At the r²SCAN level, Nb4 O5 [No. 137] shows a particle elongation (Gibbs–Wulff construction) of 1.05, an equilibrium crystal shape (ECS) flatness of 1, a mean surface energy of the equilibrium morphology of 1.572 J/m^2, a ΔEf (5 nm particle) of -2.253 eV per atom and a particle sphericity from the Wulff construction of 0.90.